Relaxed structures from a DFT study of interstitial O near the interface of orthorhombic HfO2(100) on amorphous SiO2

They can include metastable forms and reference structures, such as a clean host or a free molecule. Learned potentials proposed many of the starting structures, and made any amorphous part.

A periodic cell (Hf100O349Si74, charge -1, net moment 1 μB), relaxed in HSE06:
523
Lattice="11.312 11.2991 0 -11.2096 11.2991 0 0 0 25.829" pbc="T T T"
O -1.611 7.971 0.01
O -0.089 10.214 0.032
O -1.565 19.271 0.025
O -0.039 21.515 0.041
O -4.491 12.374 0.132
O 2.878 6.008 0.154
O -6.314 7.634 0.221
O 4.945 7.638 0.223
O 6.76 12.378 0.158
O 2.929 17.313 0.163
O 0.347 6.764 0.317
O -4.018 8.845 0.261
O 7.241 8.845 0.273
O -1.933 13.209 0.293
O 9.321 13.209 0.299
O 0.395 18.067 0.333
O -8.812 10.923 0.391
O 2.448 10.913 0.391
O -6.337 15.448 0.421
O 4.919 15.448 0.422
Hf -8.812 13.135 0.943
Hf -2.186 4.119 0.953
Hf 1.091 4.956 0.955
Hf 2.445 13.129 0.958
Hf -2.13 15.414 0.961
Hf 1.149 16.264 0.975
Hf -7.709 9.301 1.101
Hf 3.55 9.293 1.096
Hf -0.006 8.569 1.191
Hf 0.04 19.872 1.203
Hf 4.618 5.872 1.293
Hf -4.453 10.687 1.253
Hf 6.805 10.684 1.267
Hf 4.67 17.172 1.299
Hf -3.065 7.379 1.4
Hf -0.787 11.902 1.431
Hf 10.471 11.907 1.435
Hf -5.328 14.091 1.351
Hf 5.923 14.094 1.359
Hf -3.018 18.678 1.415
O -2.503 10.704 1.742
O -0.396 3.698 1.842
O 8.754 10.709 1.753
O -6.988 12.905 1.781
O 4.27 12.904 1.794
O -4.703 6.184 1.875
O 1.858 8.421 1.892
O -0.342 15.001 1.854
O -4.661 17.49 1.893
O 1.906 19.729 1.895
O 0.941 1.09 2.445
O 2.01 3.391 2.422
O 5.312 10.048 2.404
O -5.943 10.054 2.4
O 0.991 12.386 2.449
O -3.541 14.623 2.422
O 7.715 14.621 2.419
O 2.06 14.683 2.439
O -2.405 5.589 2.566
O -7.109 7.871 2.638
O -1.374 7.902 2.552
O 4.154 7.869 2.646
O -2.361 16.889 2.584
O 3.241 16.86 2.647
O -1.327 19.201 2.563
O 3.207 5.56 2.655
O -0.267 10.186 2.665
O -4.744 12.314 2.697
O 6.507 12.311 2.725
O -0.221 21.49 2.672
O 0.718 6.116 2.937
O 0.763 17.419 2.946
O -3.782 8.635 2.981
O 7.476 8.64 2.991
O -8.24 10.676 3.018
O 3.017 10.676 3.017
O -5.918 15.295 3.03
O 5.334 15.31 3.023
O -1.497 1.622 3.108
O -1.444 12.918 3.103
Hf 0.257 2.834 3.607
Hf -4.229 5.095 3.64
Hf 2.416 7.288 3.613
Hf -6.608 11.816 3.599
Hf 4.641 11.804 3.607
Hf 0.305 14.131 3.615
Hf 2.466 18.596 3.613
Hf -2.022 9.655 3.708
Hf 9.238 9.655 3.718
Hf -4.181 16.391 3.652
Hf 3.416 4.051 4.013
Hf -0.996 6.274 4.011
Hf 5.633 8.549 3.969
Hf -5.627 8.555 3.962
Hf -9.998 10.831 3.974
Hf 1.26 10.827 3.978
Hf -3.294 13.108 4.008
Hf 7.967 13.101 4.018
Hf 3.464 15.352 4.011
Hf -0.95 17.573 4.024
O -7.739 13.258 4.449
O -0.965 4.219 4.512
O -5.463 6.496 4.471
O 5.814 6.496 4.501
O 1.25 8.744 4.496
O -3.199 11.059 4.512
O 8.065 11.052 4.529
O 3.539 13.262 4.461
O -0.915 15.516 4.522
O 1.29 20.046 4.494
O 0.504 1.279 5.011
O -1.732 8.071 5.041
O -6.219 10.316 5.016
O 5.047 10.308 5.018
O 0.562 12.575 5.013
O 7.315 14.851 5.044
O -1.688 19.368 5.05
O 2.736 5.797 5.109
O -3.941 14.853 5.059
O 2.786 17.097 5.103
O 1.664 3.53 5.204
O -2.83 5.803 5.188
O -7.342 8.046 5.225
O 3.923 8.041 5.236
O -0.585 10.33 5.234
O 1.717 14.828 5.207
O -2.778 17.095 5.218
O -0.54 21.632 5.245
O -5.082 12.602 5.251
O 6.203 12.586 5.307
O 0.173 6.508 5.711
O -4.347 8.789 5.669
O 6.918 8.785 5.684
O -8.81 11.042 5.705
O 2.466 11.035 5.707
O -2.092 13.316 5.738
O 9.171 13.316 5.747
O -6.561 15.543 5.714
O 4.698 15.542 5.712
O 0.222 17.807 5.719
Hf -2.206 4.067 6.275
Hf 4.545 6.314 6.276
Hf 0.071 8.593 6.251
Hf 6.818 10.843 6.276
Hf -4.443 10.869 6.253
Hf -8.924 13.084 6.262
Hf 2.34 13.082 6.266
Hf -2.146 15.359 6.292
Hf 4.595 17.617 6.258
Hf 0.114 19.892 6.256
Hf 1.345 5.103 6.649
Hf -3.187 7.4 6.579
Hf -7.633 9.636 6.602
Hf 3.641 9.625 6.609
Hf -0.897 11.922 6.602
Hf 10.359 11.918 6.6
Hf -5.381 14.16 6.648
Hf 1.401 16.404 6.647
Hf -3.141 18.687 6.604
Hf 5.87 14.159 6.652
O -4.872 6.198 7.091
O 1.917 8.511 7.122
O -2.619 10.755 7.133
O 1.958 19.803 7.109
O -0.383 3.952 7.151
O 8.631 10.777 7.164
O -7.102 13.038 7.17
O 4.157 13.022 7.183
O -0.317 15.257 7.155
O -4.834 17.502 7.161
O 0.815 1.125 7.575
O -1.4 7.918 7.615
O -5.864 10.194 7.643
O 5.393 10.187 7.647
O 0.882 12.417 7.572
O -1.359 19.222 7.622
O 3.129 5.626 7.678
O -3.614 14.73 7.726
O 7.645 14.719 7.695
O 3.185 16.932 7.668
O -2.528 5.658 7.802
O -7.003 7.933 7.817
O 4.287 7.904 7.828
O -0.262 10.164 7.785
O -4.689 12.437 7.831
O -2.474 16.957 7.835
O -0.222 21.464 7.797
O 1.953 3.366 7.897
O 6.538 12.443 7.946
O 2.022 14.666 7.9
O 0.745 6.217 8.328
O -3.765 8.513 8.315
O 7.491 8.512 8.334
O -8.21 10.748 8.333
O 0.809 17.541 8.327
O -1.544 1.738 8.403
O 3.071 10.757 8.353
O -1.477 13.035 8.366
O -5.982 15.241 8.428
O 5.278 15.234 8.406
Hf -2.064 9.689 8.843
Hf 2.542 18.693 8.846
Hf 0.156 2.866 8.922
Hf -4.352 5.192 8.875
Hf 2.491 7.386 8.853
Hf 9.183 9.684 8.868
Hf -6.464 11.92 8.92
Hf 4.768 11.912 8.938
Hf 0.216 14.149 8.921
Hf -4.286 16.477 8.925
Hf -10.045 10.788 9.126
Hf 1.225 10.756 9.139
Hf -1.104 6.389 9.157
Hf -1.038 17.693 9.173
Hf 3.39 3.968 9.329
Hf 5.673 8.639 9.319
Hf -5.594 8.664 9.267
Hf -3.346 13.216 9.326
Hf 7.935 13.212 9.331
Hf 3.45 15.3 9.326
O 1.175 8.703 9.627
O 1.262 20.034 9.628
O -5.593 6.571 9.658
O -1.018 4.32 9.803
O -0.924 15.643 9.795
O 5.759 6.563 9.865
O -2.954 11.217 9.919
O 8.25 11.221 9.946
O -7.766 13.199 9.896
O 3.566 13.237 9.954
O 0.573 1.212 10.081
O 0.673 12.496 10.073
O 2.669 5.784 10.244
O -1.713 8.132 10.201
O -6.219 10.382 10.248
O 5.139 10.404 10.245
O 2.764 17.097 10.222
O -1.623 19.429 10.205
O -0.583 10.32 10.324
O -0.548 21.628 10.328
O -2.906 5.954 10.356
O 3.808 8.142 10.398
O -5.053 12.617 10.36
O 7.298 14.998 10.379
O -2.849 17.253 10.404
O -7.411 8.14 10.477
O -3.978 15.002 10.457
O 1.555 3.51 10.606
O 6.194 12.733 10.592
O 1.646 14.81 10.582
O 7.006 8.923 10.949
O -4.287 8.963 10.913
O -0.036 6.531 10.994
O -2.049 13.505 11.029
O 4.669 15.584 11.029
O 0.079 17.85 10.994
O -9.02 10.83 11.083
O 2.289 10.801 11.077
O 9.121 13.498 11.137
O -6.708 15.491 11.053
Hf 4.349 6.339 11.431
Hf 0.115 8.625 11.415
Hf 4.483 17.678 11.396
Hf 0.2 19.94 11.404
Hf -2.288 4.269 11.463
Hf 2.219 12.807 11.476
Hf -9.072 12.862 11.465
Hf -2.193 15.531 11.458
Hf 6.701 10.918 11.648
Hf -4.579 10.995 11.571
Hf -1.283 11.711 11.609
Hf 9.978 11.704 11.63
Hf 1.183 5.247 11.845
Hf -3.074 7.556 11.791
Hf 1.29 16.54 11.816
Hf -2.972 18.829 11.864
O -4.914 6.366 12.119
Hf 5.925 14.339 12.082
Hf -7.879 9.506 12.24
O 1.803 8.197 12.261
Hf 3.404 9.376 12.286
O 1.895 19.555 12.261
Hf -5.365 14.793 12.404
O -0.499 3.972 12.487
O -2.873 11.138 12.539
O -0.374 15.275 12.472
O 0.249 1.481 12.576
O 8.433 11.013 12.566
O 0.34 12.776 12.572
O -5.319 16.958 12.625
O 4.665 7.764 12.837
O 3.065 17.107 12.795
O -2.524 5.81 12.939
O 2.926 5.783 12.877
O -1.423 8.181 12.852
O -0.347 10.312 12.881
O -7.81 12.39 12.94
O 3.535 12.36 12.931
O -5.214 12.791 12.943
O -2.384 17.087 12.895
O -1.342 19.491 12.861
O -0.243 21.61 12.894
O -6.077 10.504 13.012
O -6.656 7.776 13.095
O 5.169 10.384 13.06
O 6.144 12.578 13.108
O 1.959 14.594 13.216
O 7.483 15.117 13.185
O 1.817 3.291 13.292
O -3.46 15.004 13.308
Si 0.217 2.856 13.389
O 7.134 7.909 13.419
Si 0.356 14.164 13.369
Si -5.188 7.243 13.521
O -3.999 8.276 13.495
O 4.6 14.746 13.572
O 0.682 5.878 13.725
Si -6.428 11.973 13.671
O 0.856 17.164 13.728
Si 4.834 11.834 13.751
O -6.778 14.8 13.785
Si 5.942 6.898 13.854
Si -0.999 9.299 13.974
Si -0.878 20.589 13.987
Si -3.487 5.171 14.097
O 2.727 9.831 14.132
O -8.502 9.872 14.115
Si -3.079 16.366 14.197
Si 2.141 6.124 14.329
Si 3.212 14.822 14.345
Si 2.33 17.43 14.276
Si 3.001 3.533 14.482
O -4.82 6.026 14.571
O -0.359 2.662 14.838
O 0.27 8.798 14.811
O -0.154 14.009 14.84
O -4.326 17.124 14.83
O 0.399 20.041 14.789
Si 1.851 8.955 15.145
O -2.133 9.626 15.085
O 9.189 9.581 15.095
O 2.93 16.196 15.138
O 2.617 18.747 15.137
Si 1.979 20.24 15.113
O 4.969 7.116 15.163
O 2.401 7.442 15.177
O 2.626 4.883 15.255
O -6.414 12.097 15.307
O -2.61 5.011 15.441
O 4.801 12.003 15.379
O 2.888 13.665 15.437
O -2.024 16.227 15.415
O -8.437 13.634 15.542
O -10.825 11.622 15.954
O 0.414 11.638 15.957
Si -0.276 1.768 16.177
Si -0.172 13.115 16.173
Si -7.116 13.155 16.339
Si 4.125 13.15 16.333
O -1.796 7.38 16.402
O -6.225 14.51 16.54
O 5.059 14.484 16.506
O -1.62 18.675 16.463
Si -2.103 8.967 16.578
O -9.399 9.55 16.634
O 9.499 12.834 16.616
O -1.728 12.941 16.555
Si -1.971 20.25 16.604
Si -1.901 5.796 16.676
O 1.787 9.565 16.668
Si -1.657 17.092 16.739
O -0.509 5.041 17.016
Si 0.545 10.493 17.116
Si 0.681 21.778 17.106
O 0.505 2.651 17.278
O 0.611 13.965 17.301
O -3.752 14.413 17.257
O 7.497 14.396 17.263
O -0.272 16.446 17.278
O -3.527 9.157 17.385
O 7.822 9.161 17.407
O -0.87 9.7 17.353
O -0.732 20.995 17.354
Si -5.205 14.924 17.716
Si 6.044 14.91 17.709
O -7.476 12.655 17.846
O 3.696 12.724 17.844
Si -2.545 13.523 17.811
Si 8.678 13.487 17.838
O -2.632 16.853 17.987
Si -0.248 3.836 18.079
O -2.68 5.598 18.061
O -5.156 16.485 18.146
O 6.103 16.48 18.125
Si -0.108 15.112 18.183
O -10.277 11.277 18.474
O 0.854 11.323 18.477
O -3.142 12.285 18.644
O -1.601 3.131 18.663
O 8.024 12.304 18.704
O -1.511 14.435 18.675
Si -4.228 8.923 18.854
Si 7.098 8.908 18.86
Si -3.874 17.114 18.946
Si -3.962 5.829 18.972
O -5.634 14.064 19.017
O 5.576 14.078 19.009
O -5.842 9.045 19.154
O 5.485 9.043 19.151
O 0.638 4.332 19.306
O -3.979 7.397 19.272
O 7.355 7.38 19.265
Si -6.923 13.145 19.306
Si 4.277 13.173 19.306
O 0.775 15.485 19.46
O 1.288 6.886 19.658
O 1.292 18.128 19.688
O 7.8 9.944 19.887
O -3.519 9.969 19.859
Si 0.327 10.926 19.948
O 10.069 11.272 19.93
Si -2.792 11.402 19.941
Si 8.49 11.394 19.948
Si 0.403 22.208 19.913
O 0.573 9.352 20.024
O 0.579 20.623 20.021
O -1.226 11.212 20.087
O -6.454 11.851 20.125
O 4.737 11.855 20.091
Si 1.154 5.425 20.34
O -7.897 13.953 20.34
O -3.809 5.081 20.388
O -8.21 8.666 20.381
O 3.098 8.709 20.379
O 3.338 13.978 20.373
O -3.737 16.363 20.371
Si 1.231 16.679 20.412
Si 1.563 8.219 20.535
Si 1.563 19.483 20.538
Si -6.606 8.76 20.578
Si 4.704 8.783 20.567
O 2.616 5.071 20.886
O 2.717 16.418 20.955
O -10.234 11.709 21.125
O 1.057 11.741 21.119
O -3.249 12.216 21.231
O 5.151 15.623 21.219
O -6.138 15.681 21.179
O -6.078 7.422 21.326
O 5.204 7.443 21.326
O 8.109 12.168 21.29
Si 3.569 3.894 21.387
Si 3.634 15.199 21.432
O 0.184 5.523 21.637
Si -4.628 15.932 21.645
O -6.245 9.897 21.677
O 5.075 9.928 21.657
Si -6.522 11.475 21.699
Si 4.744 11.495 21.671
Si 6.653 15.919 21.676
O 0.248 16.776 21.698
O 1.071 7.937 22.058
O 1.075 19.225 22.064
O -4.013 14.569 22.23
O 7.329 14.569 22.225
O -7.952 11.757 22.329
O 3.329 11.751 22.349
Si -3.983 12.978 22.407
Si 7.319 12.974 22.403
Si -9.524 11.952 22.538
Si 1.755 11.963 22.541
O 5.817 12.393 22.476
O -5.458 12.341 22.551
O -4.753 5.774 22.812
Si 0.46 6.622 22.801
O -4.698 17.079 22.791
Si 0.495 17.912 22.83
Si -5.796 7.017 22.871
Si 5.473 7.023 22.867
O 3.363 3.648 22.982
O 3.429 14.956 23.025
O 1.377 2.127 23.13
O 1.447 13.433 23.142
O 4.099 6.686 23.63
O 1.256 10.882 23.65
O 4.144 17.983 23.637
O -0.895 6.76 23.661
O -5.094 8.221 23.723
O 6.175 8.22 23.73
O -10.009 10.875 23.655
O -0.863 18.055 23.68
O 1.627 6.223 23.826
O -3.114 12.731 23.755
O 8.129 12.707 23.779
O 1.67 17.539 23.851
Si 2.504 2.84 24.1
Si 2.562 14.14 24.128
Si 2.834 6.952 24.641
Si 2.886 18.26 24.654
O -7.906 13.033 24.937
O 3.359 13.028 24.958
O 2.668 8.475 25.146
Si -1.109 6.429 25.25
Si -5.393 8.672 25.227
Si 5.871 8.675 25.232
Si -10.111 11.061 25.239
Si 1.153 11.06 25.235
O 2.724 19.784 25.154
Si -3.299 13.226 25.254
Si 7.951 13.223 25.269
Si -1.063 17.728 25.269
O 1.871 3.572 25.464
O -0.623 4.784 25.507
O 1.925 14.868 25.489
O -0.57 16.086 25.522
O -6.061 10.095 25.62
O 5.201 10.096 25.622
O -3.791 14.719 25.622
O 7.461 14.72 25.621
O 0.582 1.226 25.753
O -2.656 5.887 25.797
O 0.637 12.522 25.755
O -2.608 17.183 25.817
